Computed values

Sr₃In₇Ga₄ [P1̄, no. 2], V_In⁰ (4-fold site), 28-atom supercell, referenced to the pure elements / r2SCAN+rVV10 / ΔEf 0.64 eV
K₃VO₄(1 0 0) surface [I4̄2m, no. 121], 13.9 Å thick film / BLYP (remark: doubtful: it includes the strain energy of another functional's geometry) / surface energy 0.40 J m⁻²
RuFeSi [Cmcm] / OFR2 / total magnetic moment per atom 0.73 μB per atom
gamma′-TaCo₃, Ga_Ta, on 1 of 8 sublattice sites / mBEEF / DOS within ~0.4 eV of EF 0.735 states/eV per atom